According to HSE06, a substitutional nitrogen impurity at the oxygen site in trigonal ZnMg2O3 [P-3m1] (2d position, fractional coordinates 1/3, 2/3, 0.83) has a transition level above valence band (+2/+1) of 0.06 eV, a transition level below conduction band (+2/+1) of 4.90 eV, a transition level above valence band (+1/0) of 0.91 eV, a transition level below conduction band (+1/0) of 4.06 eV, a transition level above valence band (0/-1) of 1.73 eV and a transition level below conduction band (0/-1) of 3.24 eV. According to r²SCAN with HSE06 band edges, a vacant fluorine site in strontium vanadate fluorapatite (V3Sr5O12F) (remark: further charges may be stable) has an emission width at 300 K (hole capture at charge 0) of 0.51 eV. At the HSE06 level, a (10-11)-oriented surface of rhombohedral VAg3Se3S [R3m] (top layer a half-occupied layer of Ag, then Se, from the bulk band edges) shows an electron affinity of 2.90 eV. At the r²SCAN+rVV10 level, a (001)-oriented surface of monoclinic La6P2Se3S [C2/m] (top layer a half-occupied layer of S, then La) shows a work function of 3.11 eV. According to HSE06, the (001) surface of BaSrLaBiO6 [P-1] (ending in O over O and LaBi, from the bulk band edges) has an ionization potential of 5.79 eV. At the r²SCAN with HSE06 band edges level, a substitutional nitrogen impurity at the oxygen site in monoclinic LaSbO4 [P21/c] (at (0.26, 0.56, 0.47), Wyckoff 4e, for the growth condition that minimizes the defect's E_f) shows a formation energy with Fermi level at valence band top (charge +1) of 3.49 eV, a formation energy with Fermi level at valence band top (charge 0) of 3.72 eV and a formation energy with Fermi level at valence band top (charge -1) of 5.80 eV. According to r2SCAN, a (100)-oriented surface of tetragonal TaHfC2 [P4/mmm] (top layer a half-occupied layer of HfC, then TaC) has a tensile surface stress averaged over directions of 1.6 N/m. According to HSE06, interstitial hydrogen in zincblende InAs [F-43m] has a transition level above valence band (+1/0) of 0.43 eV and a transition level below conduction band (+1/0) of 0.00 eV. According to r2SCAN, a (0001)-oriented surface of hexagonal Ti3N [P6322] (top layer 3 Ti, then N) has a work function of 4.59 eV. According to r2SCAN, a (001)-oriented surface of orthorhombic FeReP [Pnma] (top layer Re, then P) has a work function of 4.52 eV. At the r2SCAN level, Au migration by the interstitial mechanism in Y3Al5O12 [Ia-3d] (garnet, charge +1) shows a migration barrier (in all three dimensions) of 0.89 eV. At the r2SCAN level, a random solid solution of CuScxGa1−xO2 (x = 0.733) [R-3m] shows a mean nearest neighbour distances (Sc–O) of 2.11 Å and a mean nearest neighbour distances (Ga–O) of 2.01 Å. According to r²SCAN with HSE06 band edges, N on Ge's site in CaMgGe [Pnma] (remark: further charges may be stable) has a unpaired electrons (charge 0) of 1. At the r²SCAN+rVV10 level, a random alloy of CdS0.5Te0.5 [P63mc] shows a mixing energy of 29.9 meV/atom, an interaction parameter of 0.239 eV per shared site, a density of 5.42 g/cm³ and a volume above Vegard's law of -0.5 %. At the r2SCAN level, a (001)-oriented surface of tetragonal ZnPt2Fe [P4/mmm] (top layer a half-occupied layer of Zn, then Pt) shows a moment within spheres of topmost atoms (Fe) of 3.36 μB. According to r²SCAN+rVV10, a (001)-oriented surface of monoclinic SnBaS2 [P21/c] (top layer S, then Sn) has a surface energy of 0.51 J/m².